| crystal | case | functional | remark | result |
|---|---|---|---|---|
| GaN (wurtzite), La content 33.3% of cation sites | (0001) thin film under +3% biaxial strain, one quasirandom Ga32La16N48 supercell | r2SCAN | not checked against measurements | lattice parameter a 3.548 Å; unit-cell parameter c 5.372 Å |
| polar orthorhombic (Pca21) ZrO2 | (001) film at -1% biaxial strain | LDA | not checked against measurements | lattice parameter a 5.161 Å; b lattice parameter 4.966 Å; unit-cell parameter c 5.067 Å |
| perovskite SrHfO3 with 1 Y for Hf and 1 Ta for Hf in 8 formula units | lowest arrangement found, stress-free, space group P-1, pseudocubic axes a ≤ b ≤ c | LDA | not checked against measurements | lattice parameter a 4.039 Å; b-axis lattice constant 4.048 Å; c-axis length 4.054 Å; volume per formula unit 66.26 Å^3; average bond angle at the anions bridging octahedra 154.7 deg; maximum deviation of the cell angles from 90° 0.6 deg |
| layered hexagonal (held flat) GaN with Sc on 33.3% of the cation sites, with the dopants filling adjacent basal planes in turn | stress-free, Ga32Sc16N48 cell | LDA | - | lattice parameter a 3.455 Å; unit-cell parameter c 4.403 Å |